- Ga₂O₃(010) (β phase, bare surface), reaction Ga(Me2amd)2* + H(Me2amd)(g) → Ga(Me2amd)3* + H* (on O) (Me2amd = N,N'-dimethylacetamidinate) at a top Ga atom (originally bonded to 3 O), 1.37 nm^2 surface supercell: RPBE//r²SCAN+rVV10 (remark: not checked against measurements; a state may be metastable; crowded by its periodic images; the surface is metastable, as it has a lower form) ΔE of ligand uptake 0.62 eV
- gas-phase dissociation GeMe(OMe)3 → Ge(OMe)3 + CH3: ωB97M-V//ωB97X-D3(BJ) (remark: not checked against measurements) dissociation energy at 0 K 3.45 eV
- aqueous Si(OH)₂F-OSi(OH)₃ + OH⁻ reaction (Si–O cleavage, SiO₂ cluster model), no further explicit waters, etchant at 1 mol/L, associative path: PBE0-D3(BJ)/SMD//B3LYP-D4 (remark: this method missed its lab check; with so few waters the separated reactants lie too high, so the etchant seems too reactive) overall free-energy barrier ΔG‡ (25 °C, largest climb from the reactants or any earlier minimum) 36.9 kJ/mol, log10 of the Eyring rate constant per bond (s⁻¹) at 25 °C and 1 M etchant 6.3
- organosilicate glass (SiCOH) with 25% of the bridging O atoms replaced by CH₂ (Si₃₂C₁₆O₄₈H₃₂ supercell), one HCl molecule: transition-state theory on r²SCAN on r²SCAN+rVV10 geometries (remark: not checked against measurements; the glass is a bond-switching model; uncertain by an order of magnitude or more; a real film may be far more permeable; in some cells the top is approximate, as no saddle converged, or what the saddle joins is unconfirmed, or the barrier is only a lower bound for its path, or a lower path may be missing) log10 permeability in mol/(m s Pa) at 200 °C (dilute-gas limit, median of 5 cells) -25.2, log10 permeability in mol/(m s Pa) at 400 °C (dilute-gas limit, median of 5 cells) -22.1
- clean NiSi(010) surface (indexed in Pnma with b as the shortest axis), reacted SiMe3Cl (split into C3H9Si (on Si) and Cl (on Si)), coverage = 0.89/nm2: r²SCAN on r²SCAN+rVV10 geometries (remark: the thin slab distorts; the surface is metastable, as it has a lower form; other products may be lower) Φ_(surface+adsorbate) 4.50 eV
- hydroxylated monoclinic ZrO₂(-111) facet bearing 4.5 bridging OH groups per square nanometer, reaction O-H* + Ru(EtCp)2 → O-Ru(EtCp)* + EtCpH (Ru(EtCp)2 = bis(ethylcyclopentadienyl)ruthenium) at a full inhibitor layer of acetic acid (bound by AcOH + OH* → C2H3O2* + H2O; 4.5 per nm²), less one molecule per cell,, simulation cell cross-section 1.33 nm²: optB88-vdW//r²SCAN+rVV10 (remark: not checked against measurements) ETS relative to the separated reactants 1.58 eV, activation barrier relative to the adsorbed state 2.88 eV, transition-state energy difference between the inhibited and uninhibited surfaces (inhibited − uninhibited, each at its best site) 1.04 eV, energy of the adsorbed products relative to the separated reactants 0.74 eV, reaction energy from the separated reactants to the separated products 1.32 eV
- gas-phase dissociative electron attachment e⁻ + nBu → CH3CH2CH2CH⁻ + H, parent molecule: butyl radical: PBE0-D3(BJ)//ωB97X-D3(BJ) (remark: not checked against measurements) minimum energy thermochemically required for the reaction at 0 K 4.05 eV
- one adsorbed Rh atom on an W(211) substrate: DFT (PBEsol) exchange-reaction energy with a surface atom 0.977 eV